Relaxed structures from a DFT study of Si on Ga's site near the interface of Si3N4 on the polar faces of Al0.25Ga0.75N

They can include metastable forms and reference structures, such as a clean host or a free molecule. Learned potentials proposed many of the starting structures, and made any amorphous part.

A periodic cell (Al20Ga54H21N146Si51, net moment 1 μB), relaxed in r2SCAN:
292
Lattice="11.4786 0 0 -0.4415 11.4701 0 -0.3003 -0.2072 23.7841" pbc="T T T"
H 7.252 10.329 0.017
N 10.207 1.194 0.48
N 0.046 6.635 0.53
N 9.174 4.411 0.673
N 6.992 1.986 0.779
N 3.826 2.709 0.84
N 0.746 3.506 0.847
N 6.088 5.029 0.766
N 10.569 9.688 0.842
N 4.296 11.086 0.781
N 1.638 0.415 0.89
N 3.097 5.811 0.95
N 8.303 7.376 0.913
N 5.238 8.044 0.9
N 2.113 8.913 0.866
N 7.459 10.427 1.001
Ga 8.749 2.497 1.237
Al 0.414 1.661 1.337
Ga 10.143 7.853 1.323
Al 9.239 10.973 1.305
Ga 6.533 0.288 1.418
Ga 3.344 0.891 1.414
Ga 5.69 3.191 1.39
Ga 2.573 4.102 1.448
Ga 10.947 4.874 1.396
Ga 7.838 5.575 1.44
Al 4.763 6.271 1.444
Ga 1.783 7.053 1.369
Al 0.839 10.214 1.411
Ga 6.984 8.633 1.534
Ga 3.904 9.331 1.489
N 9.216 10.941 3.225
N 0.483 1.634 3.322
N 8.816 2.508 3.251
N 10.978 4.823 3.313
N 10.123 7.859 3.289
N 6.49 0.218 3.366
N 3.337 0.918 3.421
N 5.644 3.306 3.353
N 2.572 4.067 3.397
N 7.825 5.548 3.364
N 4.822 6.332 3.366
N 1.728 7.151 3.369
N 6.943 8.617 3.442
N 3.895 9.326 3.415
N 0.899 10.245 3.379
Si 1.695 0.45 3.936
Ga 10.104 1.225 3.945
Ga 7.004 2.015 3.934
Al 3.038 5.848 3.918
Ga 10.527 9.668 3.938
Ga 3.883 2.766 3.99
Ga 0.821 3.512 3.976
Ga 9.204 4.286 3.956
Al 6.083 5.054 3.969
Ga -0.032 6.603 3.991
Ga 8.335 7.349 3.973
Al 5.218 8.078 4.012
Al 2.147 8.881 4.003
Ga 7.434 10.439 3.967
Ga 4.323 11.137 4.036
N 1.691 0.463 5.733
N 2.996 5.849 5.842
N 10.099 1.225 5.889
N 6.985 1.958 5.902
N 3.89 2.752 5.923
N 0.777 3.542 5.92
N 9.252 4.303 5.904
N 6.103 5.043 5.853
N -0.028 6.557 5.939
N 8.334 7.363 5.908
N 5.188 8.133 5.888
N 2.163 8.86 5.894
N 10.535 9.655 5.878
N 7.414 10.459 5.917
N 4.36 11.132 5.979
Al 6.545 0.217 6.534
Ga 3.457 0.969 6.547
Ga 0.376 1.743 6.542
Ga 8.76 2.503 6.513
Ga 5.671 3.262 6.535
Ga 2.57 4.061 6.528
Al 10.98 4.804 6.524
Ga 7.871 5.559 6.498
Ga 4.774 6.322 6.518
Al 1.719 7.096 6.492
Ga 10.11 7.869 6.531
Ga 6.975 8.644 6.506
Al 3.895 9.365 6.528
Ga 0.826 10.142 6.533
Ga 9.202 10.916 6.547
N 6.53 0.217 8.434
N 10.994 4.789 8.417
N 7.823 5.554 8.433
N 1.726 7.1 8.378
N 6.943 8.627 8.448
N 3.922 9.33 8.412
N 3.409 1.001 8.501
N 0.425 1.692 8.504
N 8.758 2.502 8.453
N 5.627 3.285 8.49
N 2.612 4.01 8.483
N 4.826 6.318 8.475
N 10.107 7.911 8.47
N 0.85 10.205 8.497
N 9.208 10.914 8.493
Ga 9.198 4.313 9.029
Ga -0.039 6.603 9.027
Ga 8.314 7.361 9.016
Al 5.223 8.091 9.033
Ga 10.088 1.235 9.106
Ga 6.98 1.999 9.093
Al 3.896 2.758 9.1
Ga 0.842 3.515 9.129
Al 6.105 5.034 9.053
Ga 3.021 5.819 9.093
Ga 2.153 8.861 9.109
Ga 7.423 10.409 9.087
Ga 4.306 11.136 9.064
Al 1.716 0.455 9.171
Ga 10.559 9.694 9.185
N 6.126 5.002 10.945
N -0.016 6.642 10.949
N 8.343 7.382 10.924
N 5.21 8.089 10.918
N 10.072 1.297 11.05
N 3.902 2.761 10.998
N 9.194 4.314 10.951
N 2.964 5.842 11.038
N 7.429 10.413 11.047
N 4.259 11.053 11.003
N 1.686 0.455 11.09
N 7.04 1.981 11.063
N 0.819 3.492 11.128
N 2.179 8.808 11.075
N 10.562 9.755 11.204
Ga 10.967 4.866 11.525
Ga 6.463 0.169 11.591
Al 8.787 2.579 11.578
Ga 5.669 3.229 11.63
Ga 7.86 5.621 11.583
Ga 4.783 6.274 11.558
Ga 10.099 7.902 11.6
Ga 6.984 8.598 11.564
Al 3.927 9.27 11.607
Ga 3.474 0.969 11.714
Al 0.352 1.707 11.656
Al 1.669 7.072 11.676
Ga 2.604 4.057 11.781
Ga 9.133 11.025 11.755
Ga 0.942 10.117 11.87
H 0.232 1.511 13.234
H 3.712 1.125 13.291
N 6.092 0.012 13.422
N 8.942 2.945 13.385
N 10.793 5.202 13.452
N 8.074 5.771 13.499
N 5.006 6.112 13.455
N 1.394 7.153 13.548
N 9.992 7.819 13.494
N 6.979 8.284 13.451
N 4.058 8.695 13.557
N 5.575 3.143 13.726
N 2.953 4.276 13.656
N 9.019 0 13.806
N 1.578 9.832 13.815
H 6.549 3.394 13.939
H -0.016 4.535 13.871
Si 9.147 4.566 13.934
Si 8.395 7.417 14.006
Si 5.489 7.621 14.044
H 4.26 9.63 13.951
Si -0.214 6.842 14.115
Si 4.556 4.658 14.211
H 0.445 2.652 14.293
Si 2.384 8.344 14.317
H 9.32 10.973 14.354
Si 5.605 1.347 14.45
Si 6.955 11.185 14.486
Si 8.838 1.722 14.566
N 0.552 3.39 15.003
N 7.259 1.388 15.147
Si 2.174 3.899 15.119
Si 0.898 10.605 15.107
N 1.526 0.807 15.375
N 10.671 10.648 15.527
N 9.202 4.32 15.602
N 3.371 2.74 15.708
N 8.464 7.859 15.714
N 4.658 0.465 15.772
N 10.095 1.838 15.768
N 5.688 7.656 15.756
N 6.587 10.179 15.79
N 4.71 4.838 15.944
N -0.383 6.793 15.868
Si 10.617 3.459 16.027
N 2.807 8.046 16.008
Si -0.101 0.809 16.131
Si 3.023 1.179 16.143
H 9.042 5.115 16.208
N 1.951 5.254 16.246
Si 7.035 8.59 16.296
Si 9.806 7.585 16.749
Si 4.371 7.93 16.75
N 1.284 10.023 16.749
Si 4.541 3.347 16.838
Si 5.267 10.865 16.779
H 6.426 2.068 16.926
Si 0.501 5.753 17.003
Si 3.444 5.396 17.053
Si -0.368 10.199 17.148
N 4.244 9.577 17.387
N 11.074 4.211 17.468
Si 2.508 9.166 17.452
N 5.7 2.37 17.583
H 6.811 6.047 17.693
N 2.596 1.353 17.791
N 10.299 8.917 17.793
N -0.146 0.316 17.855
N 9.4 6.435 17.942
N 6.854 0.122 18.034
N 4.055 6.703 17.954
N 7.082 8.769 18.011
N 3.496 4.006 18.055
H 2.033 0.618 18.193
N 0.607 6.747 18.441
H 8.752 2.14 18.48
Si 7.929 5.993 18.649
Si 7.372 10.361 18.738
Si 2.671 2.735 18.792
Si 10.062 3.887 18.906
Si 5.92 1.279 19.011
N 9.64 2.207 18.972
N 8.354 4.429 19.196
Si 10.569 6.513 19.225
N 2.108 8.849 19.189
Si 10.362 0.687 19.268
N 8.978 10.672 19.36
Si 10.111 9.297 19.495
Si 6.501 8.126 19.574
Si 4.273 6.279 19.676
N 4.981 -0.059 19.815
N 1.295 3.029 19.819
Si 1.607 7.267 19.791
N 10.93 4.978 19.933
N 3.805 2.308 19.987
N 5.423 4.905 20.023
N 2.565 5.859 20.131
N 7.499 6.863 20.103
N 4.894 7.925 20.128
N 6.397 2.479 20.234
N 9.901 7.772 20.171
N 6.64 9.755 20.178
Si 7.109 4.047 20.293
N 2.143 0.319 20.364
Si 1.717 10.063 20.434
Si 1.125 4.653 20.471
N -0.027 9.889 20.452
Si 4.892 3.373 20.615
Si 3.774 0.745 20.651
Si 4.782 9.738 20.66
Si 1.127 1.598 20.901
N 10.989 0.939 20.982
H -0.387 10.705 20.965
Si 8.696 7.375 21.323
N 0.708 7.367 21.41
H 0.165 8.231 21.37
N 3.137 9.877 21.533
Si 7.264 10.095 21.776
N 8.372 0.282 22.018
N 7.346 4.324 22.033
N 0.773 4.825 22.188
N 9.547 6.03 22.213
N 8.209 8.747 22.18
H 7.568 0.835 22.342
N 4.069 0.943 22.333
N 4.506 3.649 22.274
N 5.53 10.15 22.268
Si 9.82 1.248 22.367
N 1.666 2.297 22.392
N 10.107 3.032 22.379
H 5.469 6.144 22.394
Si -0.161 6.243 22.495
Si 8.957 4.405 22.684
Si 5.765 4.754 22.795
Si 4.046 10.829 22.809
Si 3.418 2.414 22.895
Si 0.365 3.344 22.898
H 1.868 8.704 23.625
H 10.249 9.47 23.599
H 7.948 7.329 23.685
H 4.967 7.896 23.663

A periodic cell (Al20Ga54H21N146Si51, charge +1), relaxed in r2SCAN:
292
Lattice="11.4786 0 0 -0.4415 11.4701 0 -0.3003 -0.2072 23.7841" pbc="T T T"
H 7.247 10.325 0.016
N 10.201 1.199 0.489
N 0.04 6.629 0.54
N 9.176 4.407 0.679
N 6.996 1.984 0.789
N 3.829 2.707 0.84
N 0.746 3.506 0.849
N 6.088 5.028 0.765
N 10.568 9.686 0.839
N 4.295 11.086 0.781
N 1.635 0.415 0.892
N 8.304 7.372 0.914
N 5.239 8.044 0.897
N 2.112 8.911 0.861
N 3.095 5.81 0.952
N 7.458 10.425 1
Ga 8.751 2.498 1.228
Al 0.415 1.662 1.336
Ga 10.14 7.854 1.319
Al 9.237 10.969 1.298
Ga 6.531 0.283 1.411
Ga 3.343 0.89 1.406
Ga 5.69 3.192 1.383
Ga 2.575 4.099 1.443
Ga 10.95 4.87 1.391
Ga 7.835 5.571 1.435
Al 4.763 6.271 1.438
Ga 1.782 7.053 1.365
Al 0.839 10.212 1.405
Ga 6.984 8.631 1.527
Ga 3.904 9.33 1.483
N 8.823 2.503 3.244
N 9.215 10.937 3.221
N 0.478 1.635 3.321
N 5.646 3.303 3.348
N 10.978 4.823 3.307
N 10.122 7.858 3.284
N 6.491 0.215 3.361
N 3.335 0.915 3.417
N 2.574 4.064 3.392
N 7.828 5.543 3.36
N 4.823 6.33 3.361
N 1.725 7.149 3.364
N 6.946 8.613 3.437
N 3.894 9.324 3.409
N 0.894 10.244 3.374
Si 1.692 0.448 3.932
Ga 10.105 1.219 3.944
Ga 7.004 2.012 3.922
Ga 9.205 4.284 3.948
Al 3.039 5.847 3.91
Ga 10.527 9.667 3.932
Ga 3.884 2.763 3.984
Ga 0.825 3.513 3.969
Al 6.083 5.053 3.964
Ga -0.031 6.604 3.988
Ga 8.333 7.346 3.967
Al 5.217 8.076 4.006
Al 2.146 8.88 3.998
Ga 7.432 10.434 3.959
Ga 4.322 11.135 4.03
N 1.687 0.462 5.728
N 6.103 5.041 5.845
N 2.994 5.848 5.834
N 10.097 1.223 5.882
N 6.988 1.957 5.888
N 3.889 2.749 5.914
N 0.775 3.541 5.909
N 9.251 4.299 5.892
N -0.032 6.557 5.932
N 8.334 7.361 5.899
N 5.188 8.131 5.881
N 2.16 8.859 5.886
N 10.532 9.653 5.869
N 7.415 10.456 5.906
N 4.359 11.131 5.97
Al 6.545 0.215 6.525
Ga 3.457 0.968 6.541
Ga 0.375 1.744 6.535
Ga 8.758 2.501 6.509
Ga 5.671 3.26 6.527
Ga 2.57 4.06 6.522
Al 10.978 4.802 6.519
Ga 7.87 5.557 6.491
Ga 4.772 6.319 6.513
Al 1.718 7.095 6.487
Ga 10.109 7.868 6.528
Ga 6.974 8.641 6.5
Al 3.894 9.363 6.523
Ga 0.824 10.138 6.528
Ga 9.199 10.913 6.542
N 6.531 0.215 8.423
N 8.757 2.499 8.444
N 10.992 4.787 8.408
N 7.825 5.552 8.422
N 1.724 7.098 8.371
N 6.943 8.625 8.438
N 3.92 9.329 8.403
N 3.407 0.998 8.49
N 0.423 1.691 8.491
N 5.628 3.281 8.478
N 2.61 4.007 8.472
N 4.825 6.314 8.466
N 10.106 7.91 8.463
N 0.845 10.201 8.485
N 9.207 10.912 8.483
Ga 9.197 4.311 9.026
Al 6.105 5.031 9.047
Ga -0.04 6.6 9.025
Ga 8.313 7.358 9.013
Al 5.221 8.088 9.027
Ga 10.086 1.232 9.101
Ga 6.979 1.996 9.09
Al 3.895 2.755 9.094
Ga 0.841 3.514 9.125
Ga 3.02 5.816 9.089
Ga 2.152 8.859 9.105
Ga 7.421 10.407 9.084
Ga 4.305 11.133 9.059
Al 1.714 0.451 9.162
Ga 10.556 9.693 9.183
N 9.193 4.311 10.944
N 6.125 4.998 10.938
N -0.018 6.639 10.942
N 8.341 7.379 10.917
N 5.208 8.086 10.91
N 10.069 1.294 11.04
N 3.9 2.758 10.989
N 2.963 5.839 11.031
N 7.427 10.411 11.039
N 4.258 11.051 10.994
N 1.681 0.449 11.075
N 7.038 1.979 11.055
N 0.816 3.489 11.118
N 2.175 8.807 11.067
N 10.557 9.752 11.195
Ga 10.966 4.863 11.524
Ga 6.46 0.168 11.588
Al 8.786 2.578 11.574
Ga 5.665 3.225 11.628
Ga 7.858 5.618 11.581
Ga 4.782 6.271 11.556
Ga 10.096 7.897 11.599
Ga 6.981 8.594 11.562
Al 3.925 9.267 11.603
Ga 3.467 0.965 11.709
Al 0.351 1.702 11.65
Al 1.668 7.069 11.673
Ga 2.604 4.053 11.78
Ga 9.128 11.024 11.753
Ga 0.941 10.115 11.868
H 0.231 1.496 13.225
H 3.672 1.111 13.28
N 6.092 0.015 13.419
N 8.945 2.942 13.379
N 10.794 5.199 13.447
N 6.978 8.282 13.446
N 8.074 5.769 13.494
N 5.006 6.11 13.451
N 1.393 7.151 13.542
N 9.991 7.817 13.491
N 4.055 8.694 13.55
N 5.575 3.139 13.722
N 2.952 4.273 13.652
N 9.024 -0.007 13.794
N 1.57 9.831 13.808
H 6.549 3.393 13.932
H -0.016 4.532 13.869
Si 9.148 4.564 13.931
H 4.257 9.628 13.946
Si 8.394 7.414 14.004
Si 5.487 7.619 14.042
Si -0.214 6.84 14.113
Si 4.555 4.656 14.21
H 0.445 2.648 14.296
Si 2.381 8.343 14.313
H 9.322 10.968 14.347
Si 5.618 1.347 14.457
Si 6.958 11.179 14.48
Si 8.844 1.72 14.562
N 0.551 3.39 15.001
N 7.268 1.382 15.146
Si 2.173 3.898 15.118
Si 0.894 10.604 15.105
N 1.526 0.806 15.376
N 10.668 10.648 15.528
N 9.202 4.319 15.599
N 3.371 2.74 15.707
N 8.463 7.855 15.712
N 4.662 0.468 15.769
N 10.097 1.836 15.766
N 5.687 7.655 15.753
N 6.588 10.176 15.786
N 4.709 4.837 15.943
N -0.384 6.791 15.866
Si 10.616 3.458 16.026
N 2.806 8.046 16.003
Si -0.1 0.807 16.134
Si 3.024 1.178 16.142
H 9.036 5.111 16.204
N 1.95 5.253 16.244
Si 7.034 8.587 16.295
Si 9.804 7.582 16.747
Si 4.369 7.929 16.746
N 1.281 10.02 16.746
Si 4.54 3.346 16.84
Si 5.268 10.863 16.776
H 6.43 2.072 16.932
Si 0.5 5.751 17.003
Si 3.443 5.395 17.052
Si -0.37 10.196 17.148
Si 2.507 9.166 17.45
N 4.243 9.576 17.385
N 11.073 4.208 17.469
N 5.7 2.37 17.586
H 6.807 6.043 17.695
N 2.597 1.351 17.792
N 10.297 8.914 17.793
N -0.147 0.313 17.86
N 9.397 6.432 17.942
N 6.854 0.119 18.033
N 4.052 6.702 17.953
N 7.081 8.766 18.01
N 3.494 4.006 18.056
H 2.033 0.617 18.192
N 0.605 6.745 18.443
H 8.755 2.137 18.485
Si 7.927 5.99 18.648
Si 7.372 10.358 18.737
Si 2.668 2.734 18.791
Si 10.062 3.884 18.908
Si 5.921 1.276 19.01
N 9.64 2.203 18.982
N 8.354 4.427 19.2
Si 10.566 6.51 19.224
N 2.107 8.849 19.191
Si 10.359 0.681 19.27
N 8.977 10.668 19.366
Si 10.111 9.294 19.495
Si 6.499 8.123 19.572
Si 4.27 6.279 19.675
N 4.98 -0.061 19.817
N 1.291 3.026 19.823
Si 1.605 7.267 19.792
N 10.928 4.977 19.938
N 3.798 2.309 19.993
N 5.423 4.905 20.028
N 2.562 5.858 20.134
N 7.497 6.862 20.104
N 4.892 7.924 20.129
N 6.395 2.477 20.236
N 9.901 7.769 20.174
N 6.639 9.753 20.178
Si 7.107 4.044 20.292
N 2.141 0.317 20.369
Si 1.715 10.062 20.435
Si 1.124 4.653 20.469
N -0.029 9.886 20.456
Si 4.89 3.372 20.614
Si 3.772 0.745 20.65
Si 4.781 9.734 20.659
Si 1.126 1.596 20.905
N 10.986 0.936 20.997
H -0.39 10.7 20.97
Si 8.693 7.374 21.321
N 0.705 7.369 21.422
H 0.162 8.232 21.376
N 3.136 9.874 21.537
Si 7.263 10.09 21.774
N 8.371 0.28 22.024
N 7.346 4.321 22.037
N 0.773 4.826 22.191
N 9.545 6.029 22.221
N 8.208 8.743 22.188
H 7.564 0.831 22.343
N 4.068 0.942 22.335
N 4.506 3.649 22.276
N 5.532 10.147 22.272
Si 9.81 1.256 22.357
N 1.664 2.295 22.399
N 10.106 3.033 22.384
H 5.471 6.149 22.398
Si -0.165 6.24 22.493
Si 8.956 4.406 22.683
Si 5.764 4.756 22.789
Si 4.046 10.827 22.804
Si 3.419 2.414 22.892
Si 0.366 3.345 22.898
H 1.868 8.699 23.621
H 10.241 9.461 23.596
H 7.95 7.328 23.686
H 4.968 7.895 23.659

A periodic cell (Al20Ga54H21N146Si51, charge +1), relaxed in HSE06:
292
Lattice="11.4786 0 0 -0.4415 11.4701 0 -0.3003 -0.2072 23.7841" pbc="T T T"
H 7.276 10.329 0.021
N 10.204 1.202 0.491
N 0.038 6.632 0.537
N 9.177 4.41 0.679
N 6.999 1.986 0.813
N 3.83 2.708 0.841
N 0.749 3.509 0.849
N 6.089 5.03 0.764
N 4.298 11.084 0.778
N 1.637 0.416 0.911
N 8.308 7.376 0.92
N 5.24 8.046 0.907
N 2.112 8.915 0.874
N 10.571 9.689 0.853
N 3.094 5.813 0.977
N 7.464 10.425 1.007
Ga 8.755 2.5 1.234
Al 0.417 1.664 1.341
Ga 10.142 7.857 1.327
Al 9.242 10.973 1.312
Ga 6.534 0.28 1.415
Ga 3.348 0.891 1.409
Ga 5.69 3.196 1.387
Ga 2.577 4.097 1.448
Ga 10.952 4.872 1.388
Ga 7.835 5.575 1.435
Al 4.765 6.271 1.447
Ga 1.779 7.057 1.37
Al 0.84 10.216 1.424
Ga 6.987 8.632 1.534
Ga 3.905 9.331 1.489
N 8.827 2.505 3.25
N 9.217 10.939 3.232
N 0.48 1.639 3.329
N 10.98 4.825 3.307
N 10.124 7.859 3.292
N 6.492 0.214 3.366
N 3.339 0.917 3.421
N 5.647 3.305 3.353
N 2.575 4.063 3.397
N 7.831 5.545 3.362
N 4.828 6.332 3.368
N 1.723 7.152 3.369
N 6.948 8.615 3.444
N 3.897 9.327 3.415
N 0.895 10.246 3.388
Si 1.696 0.452 3.934
Ga 10.108 1.221 3.949
Ga 7.006 2.013 3.921
Al 3.04 5.849 3.908
Ga 10.53 9.668 3.939
Ga 3.885 2.766 3.989
Ga 0.825 3.517 3.972
Ga 9.208 4.286 3.951
Al 6.086 5.053 3.969
Ga -0.03 6.604 3.994
Ga 8.334 7.346 3.973
Al 5.22 8.078 4.011
Al 2.151 8.88 4.005
Ga 7.431 10.436 3.965
Ga 4.324 11.135 4.037
N 1.69 0.464 5.73
N 2.997 5.848 5.835
N 10.099 1.224 5.887
N 6.99 1.958 5.889
N 3.891 2.751 5.918
N 0.776 3.543 5.912
N 9.253 4.3 5.895
N 6.105 5.042 5.85
N -0.031 6.558 5.937
N 8.336 7.362 5.905
N 5.191 8.132 5.886
N 2.162 8.861 5.892
N 10.533 9.654 5.875
N 7.417 10.457 5.912
N 4.36 11.133 5.975
Al 6.547 0.216 6.529
Ga 3.458 0.969 6.544
Ga 0.377 1.745 6.537
Ga 8.76 2.502 6.512
Ga 5.672 3.26 6.529
Ga 2.571 4.062 6.523
Al 10.98 4.803 6.523
Ga 7.872 5.558 6.495
Ga 4.774 6.321 6.513
Al 1.721 7.094 6.489
Ga 10.11 7.869 6.534
Ga 6.975 8.643 6.505
Al 3.898 9.363 6.527
Ga 0.826 10.14 6.529
Ga 9.201 10.915 6.547
N 6.533 0.216 8.427
N 8.758 2.5 8.446
N 10.992 4.787 8.412
N 7.827 5.552 8.426
N 1.726 7.097 8.373
N 6.945 8.626 8.443
N 3.922 9.329 8.407
N 3.41 0.998 8.492
N 0.424 1.692 8.492
N 5.63 3.281 8.48
N 2.611 4.01 8.473
N 4.826 6.314 8.467
N 10.107 7.911 8.468
N 0.846 10.202 8.486
N 9.208 10.913 8.488
Ga 9.198 4.31 9.028
Ga -0.038 6.601 9.026
Ga 8.313 7.358 9.017
Al 5.223 8.087 9.03
Ga 10.088 1.233 9.102
Ga 6.98 1.998 9.091
Al 3.896 2.758 9.095
Ga 0.844 3.513 9.125
Al 6.105 5.032 9.05
Ga 3.022 5.817 9.092
Ga 2.153 8.859 9.104
Ga 7.422 10.407 9.088
Ga 4.308 11.133 9.06
Al 1.715 0.452 9.163
Ga 10.558 9.694 9.187
N 9.195 4.311 10.947
N 6.126 4.997 10.941
N -0.019 6.638 10.944
N 8.341 7.379 10.921
N 5.209 8.083 10.913
N 10.07 1.294 11.04
N 3.901 2.759 10.991
N 2.963 5.84 11.033
N 7.428 10.41 11.045
N 4.262 11.048 10.995
N 1.682 0.448 11.074
N 7.037 1.979 11.056
N 0.819 3.491 11.115
N 2.174 8.807 11.066
N 10.557 9.752 11.199
Ga 10.968 4.862 11.526
Ga 6.462 0.168 11.594
Al 0.353 1.705 11.644
Al 8.787 2.578 11.575
Ga 5.666 3.225 11.628
Ga 7.859 5.617 11.582
Ga 4.782 6.269 11.56
Ga 10.096 7.897 11.603
Ga 6.981 8.593 11.566
Al 3.924 9.263 11.599
Ga 3.469 0.964 11.703
Al 1.667 7.071 11.674
Ga 2.604 4.054 11.781
Ga 9.129 11.027 11.754
Ga 0.94 10.115 11.868
H 0.241 1.498 13.221
H 3.674 1.11 13.28
N 6.095 0.029 13.425
N 8.946 2.942 13.379
N 10.797 5.196 13.45
N 6.974 8.273 13.45
N 8.077 5.764 13.493
N 5.008 6.1 13.454
N 1.387 7.157 13.544
N 9.986 7.81 13.493
N 4.052 8.686 13.55
N 5.571 3.135 13.73
N 2.949 4.275 13.656
N 9.022 0.002 13.802
N 1.569 9.832 13.81
H 6.542 3.392 13.94
H -0.018 4.532 13.877
Si 9.153 4.562 13.928
H 4.258 9.618 13.942
Si 8.39 7.406 14.007
Si 5.484 7.611 14.042
Si -0.219 6.838 14.114
Si 4.548 4.65 14.217
H 0.453 2.648 14.31
Si 2.378 8.346 14.313
H 9.319 10.98 14.355
Si 5.621 1.356 14.464
Si 6.957 11.192 14.487
Si 8.847 1.726 14.566
N 0.556 3.391 15.009
Si 2.175 3.906 15.125
Si 0.898 10.606 15.109
N 7.27 1.388 15.153
N 1.53 0.807 15.382
N 10.674 10.655 15.529
N 9.206 4.315 15.594
N 3.371 2.747 15.709
N 8.459 7.853 15.714
N 4.664 0.48 15.771
N 10.104 1.839 15.766
N 5.684 7.657 15.753
N 6.587 10.181 15.788
N 4.698 4.839 15.949
N -0.391 6.788 15.866
Si 10.618 3.46 16.026
N 2.805 8.05 16.004
Si -0.094 0.81 16.135
Si 3.027 1.186 16.145
H 9.035 5.103 16.202
N 1.943 5.255 16.254
Si 7.031 8.591 16.29
Si 9.801 7.581 16.747
Si 4.369 7.934 16.746
N 1.28 10.022 16.746
Si 4.532 3.349 16.845
Si 5.268 10.87 16.776
H 6.414 2.062 16.933
Si 0.488 5.752 17.005
Si 3.436 5.399 17.056
Si -0.37 10.199 17.147
Si 2.506 9.165 17.444
N 4.239 9.581 17.377
N 11.065 4.216 17.47
N 5.687 2.365 17.586
H 6.805 6.054 17.703
N 2.593 1.361 17.792
N 10.295 8.915 17.788
N -0.146 0.314 17.86
N 9.399 6.432 17.945
N 6.841 0.124 18.035
N 4.048 6.708 17.954
N 7.076 8.772 18.008
N 3.495 4.012 18.065
H 2.027 0.628 18.189
N 0.601 6.749 18.441
H 8.751 2.146 18.516
Si 7.929 5.997 18.653
Si 7.365 10.364 18.732
Si 2.672 2.737 18.798
Si 10.062 3.894 18.908
Si 5.906 1.283 19.012
N 9.65 2.212 18.983
N 8.355 4.434 19.205
Si 10.566 6.516 19.227
N 2.108 8.849 19.186
Si 10.363 0.686 19.271
N 8.974 10.675 19.357
Si 10.107 9.3 19.486
Si 6.497 8.128 19.568
Si 4.268 6.284 19.672
N 4.981 -0.059 19.82
N 1.298 3.034 19.83
Si 1.601 7.269 19.785
N 10.931 4.983 19.939
N 3.805 2.303 19.992
N 5.42 4.912 20.04
N 2.559 5.865 20.131
N 7.495 6.865 20.104
N 4.891 7.931 20.124
N 6.393 2.488 20.231
N 9.895 7.777 20.173
N 6.638 9.756 20.175
Si 7.101 4.058 20.294
N 2.138 0.321 20.365
N -0.028 9.891 20.44
Si 1.716 10.065 20.423
Si 1.125 4.663 20.47
Si 4.891 3.372 20.617
Si 3.77 0.738 20.655
Si 4.783 9.742 20.653
Si 1.129 1.603 20.905
N 10.989 0.939 21
H -0.386 10.702 20.956
Si 8.689 7.378 21.319
N 0.694 7.365 21.405
H 0.144 8.223 21.35
N 3.139 9.889 21.524
Si 7.263 10.088 21.77
N 8.379 0.274 22.031
N 7.345 4.324 22.037
N 0.771 4.827 22.192
N 9.542 6.031 22.218
N 8.199 8.741 22.189
H 7.57 0.831 22.323
N 4.064 0.942 22.338
N 4.506 3.645 22.278
N 5.532 10.15 22.264
Si 9.816 1.255 22.364
N 1.665 2.297 22.401
N 10.106 3.032 22.392
H 5.463 6.147 22.4
Si -0.172 6.239 22.485
Si 8.956 4.408 22.685
Si 5.763 4.755 22.787
Si 4.048 10.829 22.8
Si 3.418 2.414 22.892
Si 0.365 3.346 22.898
H 1.861 8.714 23.635
H 10.251 9.472 23.613
H 7.959 7.336 23.693
H 4.97 7.891 23.672
